DFT results

Q: What does optB88-vdW//rev-vdW-DF2 give for the reaction cyclo[CH(SiCl)CHCHCHCH]* → (Cp)* + SiCl* on Si-terminated ZrSi2(021) (axes c < a < b) (remark: the same calculation in rev-vdW-DF2 missed its lab check)?
A: The activation barrier from the adsorbed reactant is 0.25 eV.

Q: What does r2SCAN give for Ta at the coincidence interface of Rh(111) with O-terminated α-quartz SiO2(0001) (substituting on the most compressed Rh site, one solute atom per 0.81 nm², matched at 13:4 surface cells, rotated by 13.9°, SiO2 strained by -1.5% and -1.5%) (remark: not checked against measurements; an idealized interface, with no sites tried inside the SiO2)?
A: The segregation energy from a substitutional site in bulk Rh (negative if bound) is -1.88 eV.

Q: What does r2SCAN give for a Ga atom (neighbours O at 1.83, 1.84, 1.85 and 1.88 Å; nearest metal In at 3.20 Å) in amorphous oxide with a metal composition of In:Ga:Zn = 10:1:1 (defect-free, quenched sample 4) (remark: not checked against measurements; a learned potential made the glass)?
A: The initial-state Ga 1s binding-energy shift (relative to its element's mean in the defect-free film) is 0.31 eV.

Task: estimate the HISS result for the O-site F dopant in a-InGaZnO4 (at an O site originally bonded to Zn at 1.97 Å, In at 2.06 Å, In at 2.20 Å, In at 2.21 Å) (remark: a learned potential made the glass; not checked against measurements; one site in one model).
Answer: reaction energy of filling the O vacancy (negative if favourable) (from ½F2, charge 0 when empty and +1 when filled, Fermi level at the conduction band minimum) -3.53 eV and reaction energy of filling the O vacancy (negative if favourable) (from ½F2, charge +2 when empty and +1 when filled, Fermi level at the conduction band minimum) -5.11 eV

Q: What does B2GP-PLYP-D3(BJ)//ωB97X-D3(BJ) give for the gas-phase dissociative ionization e⁻ + ZnMe2(py) → ZnMe2 + pyridine⁺ + 2 e⁻ (py: pyridine) (remark: not checked against measurements)?
A: The thermochemical threshold energy at 0 K is 9.53 eV.

Q: What does rev-vdW-DF2 give for the reaction AlBrI3* → AlI3* + Br* on Al-terminated Al3Ti(110) (remark: this method missed its lab check)?
A: The activation barrier from the adsorbed reactant is 0.91 eV.

Task: estimate the scalar-relativistic r2SCAN result for an isolated neutral Rh–Cd atom pair (lowest electronic state found, spin-unrestricted).
Answer: expectation value of S² (1.4 Å apart) 0.76, expectation value of S² (1.5 Å apart) 0.75, expectation value of S² (1.6 Å apart) 0.75, expectation value of S² (1.8 Å apart) 0.75, expectation value of S² (2 Å apart) 0.79 and expectation value of S² (2.2 Å apart) 0.91

Task: estimate the PBEsol on HSE06 geometries result for a C dangling bond (backed by three Si) (charge 0; spin moment 1 μB; 0.9 Å into the 4H-SiC from the interface at the C face (000-1) of 4H-SiC; nearest its centre are C at 0.0 Å, Si at 1.9 Å and Si at 1.9 Å) in a stack of model 4 of the polar SiO2/4H-SiC interfaces (remark: atoms' shifts narrowly missed their lab check; one small model of the interface).
Answer: initial-state O 1s binding-energy shift caused by the defect (one atom 3.5 Å from the defect's centre) -0.03 eV and initial-state Si 2p binding-energy shift caused by the defect (mean over 2 atoms 3.6 Å from the defect's centre) 0.01 eV

Q: What does transition-state theory on ωB97M(2)//ωB97M-V give for the gas-phase reaction HfCpEt3 → HfCpHEt2 + C2H4 (remark: not checked against measurements; the saddle lies below the separated products)?
A: The log10 of the high-pressure rate constant in s⁻¹ (200 °C) is -0.6, the log10 of the high-pressure rate constant in s⁻¹ (300 °C) is 1.6 and the log10 of the high-pressure rate constant in s⁻¹ (400 °C) is 3.2.

Task: estimate the r2SCAN-D4//ωB97X-D3(BJ) result for gaseous GaMe2(OtBu) (name: (tert-butoxo)dimethylgallium) (remark: not checked against measurements).
Answer: vertical ionization energy 8.77 eV and adiabatic ionization energy 8.22 eV

Q: What does PBEsol (partly with r2SCAN force constants) + T-matrix and Boltzmann transport give for Pd on Si's site in 3C-SiC [F-43m] (charge +2, no free-carrier scattering) (remark: the same calculation in r2SCAN missed its lab check on dopants that give free carriers; the defect's scattering is probably a little low; may not be converged in the phonon mesh; rough, as it's largely extrapolated to long waves; from a small supercell, whose images affect the defect strongly)?
A: The lattice thermal conductivity at 300 K (1e21 defects/cm³) is 62.6 W/(m K).

Task: estimate the ωB97X-D3(BJ) result for gaseous HfF4(AsH3)⁻ (doublet, anion of: (arsine)tetrafluorohafnium).
Answer: highest Hirshfeld spin population on one F atom 0.02 and Hirshfeld spin population on the arsine ligand 0.57